* Co₄Fe₂MnHf in I4/mmm: DFT-r2SCAN calculated band gap 0.00 eV
* ZnK₂GeSe₄ in I4̄2m: DD-r²SCANH with spin-orbit coupling calculated band gap 3.08 eV
* Cd₃MgBa₂As₄ in P4̄m2, carriers: both: DFT-HSE06 minimum vertical separation between the two lowest conduction bands near the CBM (HSE06, up to 5 eV) 0.05 eV, HSE06 hole effective mass along the lightest direction 0.09 mₑ, largest principal hole effective mass (HSE06) 1.25 mₑ, assured DOS mass md* for holes from HSE06 0.51 mₑ, valence band complexity factor Nv*K* from HSE06 3.2, assured valence-band Fermi surface complexity factor Nv*K* from HSE06 3.2
* MgLi₂B₂ in R3̄m: r²SCAN+rVV10 K0 47 GPa